At the HSE06 on r2SCAN geometries level, an O atom (neighbours Zn at 1.99 Å (which has 4 O), Zn at 2.00 Å (5 O), Zn at 2.02 Å (5 O), In at 2.09 Å (2 O); 3.21 Å from the defect) at an O vacancy holding one H (charge 0; as H on metal; the missing O was bonded to 2 In and 2 Zn; nearest metals In at 1.6 Å, In at 2.1 Å, Zn at 2.3 Å, Zn at 3.1 Å and Zn at 3.5 Å) in amorphous oxide with a metal composition of In:Ga:Zn = 5:1:6 (remark: not checked against measurements; a learned potential made the glass; it may ionize in a larger cell; this form is never the stable one in HSE06) shows an A_iso(¹⁷O) of -51.9 MHz, a principal value of A(¹⁷O) with the smallest magnitude of -39.5 MHz, a ¹⁷O hyperfine coupling Ayy (intermediate-magnitude principal value) of -39.8 MHz and a largest-magnitude principal value of the ¹⁷O hyperfine tensor of -76.3 MHz.

At the r2SCAN+rVV10 level, the reaction N2H4 → NHNH2* + H* (dissociative adsorption) on bare InAs(110) facet (in-plane supercell area 1.57 nm²) shows a q_Bader of the reacting As atom at the TS of -0.60 e, a q_Bader of the reacting In atom at the TS of 0.93 e, a q_Bader of the reacting N atom at the TS of -0.83 e and a q_Bader of the reacting H atom at the TS of 0.01 e.

At the PBEsol ΔSCF on r2SCAN+rVV10 geometries level, a surface Hf atom (bonded to 5 O and N, and to O of the adsorbate; 1.3 Å below the adsorbate-free surface's top heavy atom) beside intact adsorbed RuO4 on monoclinic HfO2(001) after amination, with bridge-bonded NH2 at 3.8 nm⁻² and bridge-bonded OH at 3.8 nm⁻² (θ = 0.95 nm⁻²) (remark: its lab check passed, but had no case like this; the surface is metastable, as it has a lower form; its calibration, in a metal, may not carry over; less sure for a transition metal in a compound) shows a BE(Hf 4f7/2) relative to E_vac of the surface prior to adsorption (single-line experimental calibration) of 20.25 eV.

At the optB88-vdW//rev-vdW-DF2 level, the elementary step SiI3CH3(ad) → CH3(ad) + SiI3(ad) on HfSi(210) terminated by Si atoms (axis order b < c < a) (remark: not checked against measurements; an adsorbate has partly split) shows a reaction energy at infinite separation of the adsorbed species of 0.12 eV.

According to HSE06 hybrid DFT, a missing Si atom complexed with Sc on the Si site in 4H-silicon carbide in P6_3mc (hexagonal and quasi-cubic Si sites, net spin 2 μB at charge -1 and 3 μB at charge -2, metastable configuration at charge -1) (remark: the same atoms are lower as another defect; may be a broken-symmetry spin state; the spin is unsure; the pair isn't bound at some charges; such barriers missed their lab check, and real ones can be far lower) has a classical barrier for electron capture at charge state -1 (configuration-coordinate diagram) of 1.64 eV, an activation barrier for capture of an electron at charge -1, Marcus model of 1.62 eV, a classical barrier to hole trapping by the defect in charge state -2, from configuration-coordinate curves of 2.48 eV and a Marcus barrier height for hole trapping at the defect with charge -2 of 2.20 eV.

At the r2SCAN meta-GGA level, a Zn atom (bonded to 4 O; 3.10 Å from the defect) at interstitial H (charge +1; as a hydroxyl; nearest metals Ga at 2.5 Å, In at 2.5 Å, Ga at 2.8 Å, Zn at 2.9 Å and In at 2.9 Å) in amorphous oxide with a metal composition of In:Ga:Zn = 2:1:3 (remark: not checked against measurements; a learned potential made the glass; without the cell's charged background, about 0.2 eV higher per unit of positive charge; with the core hole its sign may differ) shows a Zn 1s XPS binding energy shift (initial-state approximation) referenced to the mean of all Zn sites in the defect-free film of -0.09 eV and a defect-induced initial-state shift in the Zn 1s binding energy of the same atom of 0.09 eV.

According to TASK on r2SCAN geometries, F-43m InSb containing 4.5×10²⁰ cm⁻³ of Si_In defects (3.12% of In sites) (periodically repeated neutral impurity, at the pure host's r2SCAN+rVV10 lattice constants, SOC not included) (remark: the same calculation in HSE06 missed its lab check) has an increase in the optical gap ΔEg,opt (undoped host, rigid bands, equal electron density) of 1.089 eV, an optical effective mass m*_opt from rigidly filling the undoped host's conduction band with as many electrons of 0.192 m_e and an unscreened plasma frequency ħω_p (rigid-band model of the undoped host, same electron density) of 1.80 eV.

According to G0W0@ωB97X-D3(BJ)//ωB97X-D3(BJ), gaseous FeCp (name: (cyclopentadienyl)iron) (remark: not checked against measurements; a ground state's spin is unsure) has a BE of occupied level 19 (levels counted from the highest, degeneracies grouped) of 27.2 eV.

According to rev-vdW-DF2, subsurface N_i beneath Co/Si-terminated CoSi(100) (1.3 N/nm², most stable site at depth ≤ 2.15 Å) has a h_N above the clean-surface top atomic plane of -1.26 Å, a nearest-neighbor N–Si distance of 1.76 Å, a nearest-neighbor N–Co distance of 1.83 Å and a Bader charge of the nitrogen atom of -1.74 e.

At the PBE0-D3(BJ)//ωB97X-D3(BJ) level, the product complex of the gas-phase ligand exchange WOF4 + SiH2I2 → WOF3I + SiH2FI (singlet) (remark: not checked against measurements) shows a H_rel (298 K, separated reactants as zero) of -39.9 kJ mol⁻¹.

According to ωB97X-D3(BJ), gaseous MoH(CH2CHCH2)CpCl(CO) (remark: a species has a lower, rearranged form) has a dipole moment of 5.14 D.

At the DFT (PBEsol) level, HfO2:(Sr,W) in the polar Pca2₁ phase, on 6.25% and 6.25% of cation sites respectively (relaxed lattice parameters and positions (zero stress), one Hf28Sr2W2O64 SQS, no configurational averaging) shows a tr(ε^S)/3 (static, relative) of 24.9, a static dielectric constant along the long a axis at fixed strain of 21.8, a constant-strain static dielectric constant, b-axis component of 27.9 and a static relative permittivity εr along the polar c-axis at constant strain of 25.1.

According to rev-vdW-DF2, Ti(CH3CH(CH3)O)4 adsorbed on Si-terminated C54-TiSi2(111) precovered with 2.8 CH3CH(CH3)O per nm² (slab cell with a surface area of 1.82 nm²) (remark: the surface itself rearranges; the search may have missed a lower arrangement of the layer) has a longest carbon-carbon bond length in the adsorbate of 1.53 Å, a maximum Ti-O bond length within the adsorbate of 1.83 Å and a C-O bond length of the adsorbed species of 1.42 Å.

At the HSE06 + one-dimensional multiphonon theory level, Ni on the Ti site in anatase titanium dioxide (total magnetic moment 2 μB for q = +2 and 1 μB for q = +1) (remark: the same atoms are lower as another defect; the host also self-traps holes; from an extrapolated curve; such values missed their lab check badly, and real capture can be far faster) shows a direct multiphonon-emission cross section for valence-band hole capture at 300 K, q = +1 of 1.9e-17 cm², a direct multiphonon-emission cross section for valence-band hole capture at 150 K, q = +1 of 7.3e-18 cm², a direct multiphonon-emission cross section for valence-band hole capture at 450 K, q = +1 of 3.1e-17 cm², a direct multiphonon rate coefficient for hole capture at T = 300 K into the defect with initial charge q = +1 of 1.8e-10 cm³/s and a thermal activation energy of σp near 300 K, hole capture by the defect in charge state +1 of 0.04 eV.

At the HSE06 hybrid DFT level, Pd on the Ti site in antiferrodistortive strontium titanate (total magnetic moment 0 μB for q = 0 and 1 μB for q = -1) (remark: depends on the cell's size; may include a distortion of the host itself) shows a mass-weighted displacement ΔQ between charge states 0 and -1 of 2.12 amu^½ Å and a maximum ionic displacement between the 0 and -1 charge states of 0.19 Å.

At the rev-vdW-DF2 level, a bilayer of GaSe-type Ga2SeTe (Se-Ga-Ga-Te from the bottom) on ZrSe2 sliding from AbC AccA to AbC BaaB stacking (site letters run upward, cations lowercase and anions uppercase, layers constrained to equal in-plane lattice constants) (remark: not checked against measurements; rough, as the gap is nearly or fully closed) shows a change in the electrostatic potential discontinuity, top-side minus bottom-side vacuum of -40.9 mV and a reversible 2D polarisation P⊥ (half the absolute change in perpendicular dipole moment per unit area) of 0.181 pC/m.